Calculated properties

Formula; Space group; Functional; Result
ordered Sr0.5Ca0.5Zn; P4/mmm, #123; DFT-r2SCAN; "electrons per atom (filled shells, Zn 3d) 10; band centre from the Fermi level (filled shells, Zn 3d) -7.18 eV"
Na2HPO3·5H2O; Pmn21, #31; r²SCAN+rVV10; "mean Bader basin volume (Na) 8.6 Å³; mean Bader basin volume (H) 2.6 Å³; mean Bader basin volume (P) 3.7 Å³; mean Bader basin volume (O) 18.7 Å³"
F8K2NaPb; P2/m, #10; r²SCAN shifted to the HSE06 gap; "refractive index at long wavelengths 1.47; electronic permittivity 2.17; refractive index at 589 nm 1.49; birefringence at long wavelengths 0.124; birefringence at 589 nm 0.142; Abbe number 36"
Ir4SbSn3Sr2; P-4m2, #115; DFT-r2SCAN; theoretical band gap with spin-orbit coupling 0.00 eV
BaMg(CO3)2 (barium magnesium carbonate); R-3m, #166; DFT-r2SCAN; r2SCAN gap without the coupling 4.74 eV
BLaPd3; P4mm, #99; DFT-r2SCAN; "electrons per atom (filled shells, La 5d) 1.9; band centre from the Fermi level (filled shells, La 5d) -3.46 eV; electrons per atom (filled shells, La 4f) 0.2; band centre from the Fermi level (filled shells, La 4f) -2.80 eV; electrons per atom (filled shells, Pd 4d) 9.2; band centre from the Fermi level (filled shells, Pd 4d) -3.85 eV"
CoPtZnAl; F-43m; DFT-r2SCAN; "electrons per atom (filled shells, Al 3p) 2.7; band centre from the Fermi level (filled shells, Al 3p) -4.30 eV"
GaZr3N2; P63/mmc; DFT-r2SCAN; "interband ε2 (3 eV) 9.5; interband ε2 (5 eV) 5.9"
HfIn2Pd4Zr; P-6m2, #187; DFT-r2SCAN; "nearest neighbours (Pd–In) 2.69 Å; nearest neighbours (Hf–Pd) 2.86 Å; nearest neighbours (Zr–Pd) 2.88 Å"
BaPb4S5; Immm, #71; r²SCAN shifted to the HSE06 gap + spin-orbit coupling; "refractive index at 589 nm (along a) 4.23; refractive index at 589 nm (along b) 4.57; refractive index at 589 nm (along c) 4.07"
F7MoSr; P21, #4; r²SCAN+U; "effective density of valence states at 300 K 2e+21 per cm³; distance to the next valence band of its spin 0.00 eV; distance to the valence top of the other spin 2.16 eV"
ordered Mg0.5Cd0.5O; R3m, #160; DFT-r2SCAN; energy of formation -2.0 eV/atom
Fe5O12Si3; Cc, #9; r²SCAN+U; energy of formation -2.2 eV/atom
La2AuAlTe5; Cmc21; r²SCAN+rVV10 shifted to the HSE06 gap; "refractive index at 589 nm (along a) 4.08; refractive index at 589 nm (along b) 4.32; refractive index at 589 nm (along c) 3.96"
KCuTiSe2S; P21/m; DFT-r2SCAN; "electrons per atom (filled shells, Se 4p) 4.8; band centre from the valence band top (filled shells, Se 4p) -3.33 eV; electrons per atom (filled shells, S 3p) 4.8; band centre from the valence band top (filled shells, S 3p) -3.46 eV"
Ba3O7Ru2; I4/mmm, #139; DFT-r2SCAN; hydrostatic bulk modulus 134 GPa